At the r²SCAN level, SrPtP$_2$ (space group P2/m, No. 10) shows a per-atom electron population of the occupied Pt(5d) states of 8.9, a barycentre of the filled part of the Pt 5d band referenced to the Fermi energy of -4.20 eV, a per-atom electron population of the occupied P(3p) states of 3.9 and a barycentre of the filled part of the P 3p band referenced to the Fermi energy of -4.10 eV. According to HSE06, AgSb$_2$As (space group P4mm, No. 99) has a calculated bandgap of 0.00 eV. According to r2SCAN shifted to the HSE06 gap, Rb$_4$YAc$_3$O$_8$ (space group R$\bar{3}$m, No. 166) has a lowest photon energy with direct absorption coefficient α$_{dir}$ ≥ 1 μm⁻¹ of 4.50 eV, a calculated absorption onset energy minus bandgap of 0.31 eV, a lowest photon energy with direct absorption coefficient α$_{dir}$ ≥ 10 μm⁻¹ of 5.20 eV, an α at 589 nm (direct transitions only) of 0.00 per μm and an ideal solar conversion efficiency of a 0.5 micron thick PV cell without phonon-assisted absorption of 0.0 %. According to r²SCAN, SrCa$_3$Pt (space group Cm, No. 8) has a Fermi-level DOS projected onto Sr 4d orbitals (per eV per Sr atom) of 0.57, a Fermi-level DOS projected onto Ca 3d orbitals (per eV per Ca atom) of 0.36 and a Fermi-level DOS projected onto Pt 5d orbitals (per eV per Pt atom) of 0.072. According to r²SCAN, SrZnAs$_2$ (space group I4/mmm, No. 139) has a width of the energy range where the principal components of Re ε differ in sign of 1.52 eV and an average interband contribution to Im(ε) in the 800–2500 nm range of 5.5. At the r2SCAN+rVV10 level, SrSnSe$_2$ (space group P2$_1$/c, No. 14) shows an EFG V$_{zz}$ (Sr) of 3.10 ×10²¹ V/m², an asymmetry parameter of the electric field gradient at Sr of 0.29, a magnitude of the Sr quadrupole coupling constant of 22.8 MHz, a Sr NQR frequency ν$_{NQR}$ (highest line) of 3.78 MHz, an EFG V$_{zz}$ (Sn) of -10.9 ×10²¹ V/m² and an asymmetry parameter of the electric field gradient at Sn of 0.23. According to r²SCAN, Y$_3$Co$_8$ (space group Im$\bar{3}$m, No. 229) has a magnetic moment per atom of 1.08 Bohr magnetons per atom. At the r2SCAN+rVV10 level, Ba$_3$GaI$_2$ (space group C2/m, No. 12) shows a magnetic moment per atom of 0.00 Bohr magnetons per atom. According to HSE06, Ag$_2$BeGeO$_4$ (space group I$\bar{4}$, No. 82) has a calculated bandgap of 2.20 eV. According to r2SCAN+rVV10, C$_{18}$H$_{16}$ (space group P2$_1$/c, No. 14) has a conduction-band effective mass of 5.60 m_0. According to r²SCAN, Y$_2$AlB$_2$ (space group Cmmm, No. 65) has an EFG V$_{zz}$ (Y) of 1.54 ×10²¹ V/m², an asymmetry parameter of the electric field gradient at Y of 0.96, an EFG V$_{zz}$ (Al) of 1.03 ×10²¹ V/m², an asymmetry parameter of the electric field gradient at Al of 0.86, a magnitude of the Al quadrupole coupling constant of 3.66 MHz and an Al NQR frequency ν$_{NQR}$ (highest line) of 0.990 MHz. According to r²SCAN, TbNiGe3 (space group Cmmm) has a density of states at the Fermi level of 0.25 per eV per atom. According to r²SCAN, Mg3Au2Zn2P4 (space group P-3m1) has an optical dielectric constant (real part, 633 nm) of 17 and an ε″(633 nm) of 7.7. According to r2SCAN with spin–orbit coupling, Sn$_2$Te$_5$ (space group C2/m, No. 12) has a spin-orbit-induced spin splitting in the valence band of 0.00 meV, a spin-splitting parameter α of the valence band of 0.00 eV Å, a conduction-electron spin splitting of 0.00 meV and a conduction-band spin-splitting constant α of 0.00 eV Å. According to r2SCAN+rVV10, Rb$_2$TlInSe$_4$ (space group I$\bar{4}$, No. 82) has an E$_{hull}$ of 53 meV per atom, an E$_{coh}$ of 3.10 eV/atom, a mass per unit volume of 4.99 g/cm³ and a ΔE$_f$ with SOC of -0.911 eV/atom. According to r²SCAN, BaAu11In (space group C2/m) has a magnitude of the In quadrupole coupling constant of 175 MHz and an In NQR frequency ν$_{NQR}$ (highest line) of 28.9 MHz.